1. BaTbAgS3 in C2/m: HSE06 (remark: 4f levels left out) calculated E_g (direct) 1.86 eV
2. C11H11CuNO7 in P-1: HSE06 calculated E_g (direct) 3.38 eV